Computed values

When SnZnS2 in P63mc is calculated with HISS, the theoretical energy band gap is 1.2 eV.
We ran HSE06 on the (010) surface of Zr2Mo3Si4 in P21/c (6.7 Å film) (remark: doubtful: it includes the strain energy of another functional's geometry) and found that its surface formation energy is 2.4 J/m².
When CdRh4Zn2Ge in P4/mmm is calculated with HSE06, the DOS within ~0.4 eV of EF is 0.263 states/eV per atom.
We ran PET-OMAD-S (machine-learned potential) on a (110)-oriented surface of Pd₄CuAl₃ in P4/mmm (10.7 Å film) and found that its surface formation energy is 1.3 J/m².
We ran BEEF-vdW on a (110)-oriented surface of ordered CoGe₀.₂Si₀.₈ in P4/m (13.6 Å film) and found that its DOS within ~0.2 eV of EF is 0.446 states/eV per atom.
When W₃RuIr₂ in P4/mmm is calculated with optB86b-vdW, the DOS within ~0.2 eV of EF is 0.660 states/eV per atom.
We ran r2SCAN on a (100)-oriented surface of CsCuSe in Cmcm (8.2 Å film) and found that its theoretical minimum direct energy gap is 0.467 eV.
When a (010)-oriented surface of SrAgAl₂Si in Imm2 (8.8 Å film) is calculated with vdW-DF-C09, the theoretical energy band gap is 0.0 eV.
When Mg₃Ga₁₃ in Amm2 is calculated with r2SCAN (remark: doubtful), the DOS within ~0.4 eV of EF is 0.384 states/eV per atom.
We ran r2SCAN+SOC on a (010)-oriented surface of Pd₂Cu₃Ga₈ in Cmmm (18.4 Å film) (remark: doubtful) and found that its DOS within ~0.2 eV of EF is 0.272 states/eV per atom.
We ran PBEsol+D3(BJ) on a (11-20)-oriented surface of CaMg₅As₄ in P-3m1 (8.6 Å film) and found that its theoretical minimum direct energy gap is 0.846 eV.
When Mn substituting for V in TaV2C2 in R-3m (1 in 14) is calculated with r2SCAN, the lattice constant a is 3.020 Å, the unit cell dimension c is 21.04 Å, the mean distance between the dopant and its 3 nearest neighbours is 2.048 Å and the volume change per atom is 0.087 %.
When a neutral Se-on-S antisite in ZnIn2SSe3 in P1 (35-atom cell, from the pure elements) is calculated with SOGGA (remark: doubtful: it includes the strain energy of another functional's geometry), the energy of formation is 0.1 eV.
We ran PBEsol on Ti₅Ru₄Zn in P4/mmm and found that its heat of formation is -0.6 eV/atom.
When the (110) surface of Pt3AuZn4 in P4/mmm (10.1 Å film) is calculated with HSE06, the vacuum work function is 4.6 eV.
When a (10-10)-oriented surface of Sr₅Mg in P-62m (6.1 Å film) is calculated with TM, the vacuum work function is 2.7 eV.